With DFT (r2SCAN), we obtain for N on O's site in amorphous In-Ga-Zn oxide (In:Ga:Zn = 4:1:1) (at an O site originally bonded to In at 2.05 Å, In at 2.18 Å, In at 2.26 Å, In at 2.46 Å) (remark: a learned potential made the glass; not checked against measurements, and a related check on crystals missed; a single hole may be bound too weakly; one site in one model) a transition level ε(+1/0) measured down from the CBM of 0.38 eV, a transition level ε(0/-1) measured down from the CBM of -0.09 eV, a transition level ε(+1/0) measured from the VBM of 0.77 eV and a transition level ε(0/-1) measured from the VBM of 1.24 eV.

Calculations on the gas-phase reaction GeHBr3 → GeHBr2 + Br with CCSD(T)//PBE0-D3(BJ) yield a bond dissociation enthalpy at 298 K of 321.9 kJ/mol.

With PBEsol + Boltzmann transport with a constant mean free path, we obtain for Zr5CdPb3 (P63/mcm) (r2SCAN structure) (remark: the same calculation in r2SCAN missed its lab check; so anisotropic that a polycrystal's value can lie far from the mean) an ordinary Hall coefficient R0 at 295 K in a weak field parallel to a (negative for electron-like carriers) of -4.36 ×10⁻¹⁰ m³/C, an ordinary Hall resistivity per unit field ρH/B at 295 K for weak B along c (negative for electron-like conduction) of 17.8 ×10⁻¹⁰ m³/C and an ordinary RH at 295 K (low-field limit, directional average, negative if electron-like) of 3.03 ×10⁻¹⁰ m³/C.

Calculations on a surface Si atom (bonded to 3 Si, and to S of the adsorbate; 0.3 Å below the adsorbate-free surface's top heavy atom) beside reacted EtSH (split into C2H5S (on Si) and H (on Si)) on bare Si(100), with buckled dimers (p(2×2)) (coverage 0.85 per nm²) with r2SCAN ΔSCF on r2SCAN+rVV10 geometries (remark: its lab check passed, but had no case like this; other products may be lower) yield a Si 2p3/2 core-electron binding energy (CEBE) from the adsorbate-free substrate's vacuum level on a scale anchored to one measured line of 104.86 eV, a Si 2p3/2 BE shift from the substrate signal of 0.62 eV, a Si 2p3/2 initial-state shift vs. the substrate line of 0.45 eV and a final-state contribution to the Si 2p3/2 core-level shift relative to the substrate peak of 0.17 eV.

With detailed balance with unit sticking on rev-vdW-DF2, we obtain for SiFI3 adsorbed on CoSi(100) exposing both Co and Si atoms (remark: this method missed its lab check on binding energies) a log10(kd/s⁻¹) for desorption at 200 °C of -12.3, a log10(kd/s⁻¹) for desorption at 300 °C of -7.2 and a log10(kd/s⁻¹) for desorption at 400 °C of -3.7.

Calculations on a nearest-neighbor P_C–V_Si pair in 4H-SiC (P6_3mc) (hexagonal (h) Si site and quasicubic (k) C site, spin moment 0 μB (q = -1) and 1 μB (q = -2), metastable at q = -2) with hybrid DFT (HSE06) (remark: the same atoms are lower as another defect; such values missed their lab check) yield an emission linewidth at 0 K for hole capture by the -2 charge state of 0.35 eV.

Calculations on a Zn atom (neighbours O at 1.91, 1.97 and 1.99 Å; nearest metal In at 3.00 Å; 1.96 Å from the defect) at an O vacancy holding one H (charge 0; as H on metal; the missing O was bonded to 1 In, 1 Ga and 1 Zn; nearest metals In at 1.8 Å, Zn at 2.0 Å, Ga at 2.3 Å, In at 3.7 Å and Zn at 4.1 Å) in InGaZnO4 (amorphous, low density, 4.75 g/cm³) with HSE06 on r2SCAN geometries (remark: not checked against measurements; a learned potential made the glass; the isotropic part lacks core polarization; this form is never the stable one in HSE06) yield an a_iso(⁶⁷Zn) of 80.2 MHz, a ⁶⁷Zn hyperfine coupling Axx (smallest-magnitude principal value) of 74.0 MHz, an intermediate-magnitude principal value of the ⁶⁷Zn hyperfine tensor of 75.7 MHz and a principal value of A(⁶⁷Zn) with the largest magnitude of 91.1 MHz.

With a mean-field microkinetic model on rev-vdW-DF2 (worse than guessing on published processes), we obtain for Ru growth on Ru(0001) by thermal ALD, half-cycle A: Ru(tmm)(CO)3, half-cycle B: CH3CH2OH (doses: 10 Pa for 2 s then 100 Pa for 10 s, with 5 s purges, tmm: trimethylenemethane) (remark: this model missed its lab check; the model has no sink for the precursor's carbon, so any that stays limits growth; no growth of Ru, with solid C favoured; that may be false, as this functional puts deposition too far uphill) a net GPC (Ru, 100 °C) of 0.00 atoms/nm² and a net GPC (Ru, 200 °C) of 0.00 atoms/nm².

Calculations on the reactant complex (RC) of HfI4(g) + Si(OCH3)(OSiH3)3(g) → Hf(OSi(OSiH3)3)I3(g) + CH3I(g) (singlet; second reactant: a molecular model of a methoxy group; surface modeled: silica) with ωB97X-D3(BJ) yield an entropy difference ΔS vs. free reactants (298 K, 1 bar) of -226.7 J/(mol K), a length of the additional Hf-O bond between the two reactants of 2.33 Å, a Mayer bond order (MBO) of the additional Hf–O bond linking the reactants of 0.29 and a Hirshfeld partial charge summed over the first reactant's atoms of -0.22 e.

With DD-PBE0 on HSE06 geometries, we obtain for Ga on N's site in wurtzite GaN (P63mc) (charge +3, spin 1/2, about Cs symmetry, nucleus: Ga with 3 N at 1.89 Å, 3.38 Å from the atom with the most spin) (remark: this charge is never the stable one; the isotropic part lacks core polarization) an A_iso(⁶⁹Ga) of 32.4 MHz and an anisotropic part (A∥ − a_iso)/2 of the ⁶⁹Ga hyperfine interaction of 6.57 MHz.

Calculations on the gas-phase reaction Al(OiPr)3 + HF → AlF(OiPr)2 + iPrOH with PBE0-D3(BJ) (remark: not checked against measurements) yield a heat of reaction at 298 K (ΔH, negative if exothermic) of -41.7 kJ/mol and a reaction entropy ΔSr (298 K, 1 bar) of 54 J/(mol K).

With PBE0-D3(BJ)/SMD//B3LYP-D4 with no outer waters, we obtain for the aqueous conversion of [VO2(C2H3O2)(OH)]⁻ (tetrahedral, singlet, ligand bound by 1 carboxyl O) to [VO2(C2H3O2)(OH)]⁻ (trigonal bipyramidal, singlet, ligand bound by 2 carboxyl O) (ligand, in any protonation state: acetate) (remark: not checked against measurements) a standard Gibbs energy change (ΔG°, 25 °C) of 8.5 kJ/mol.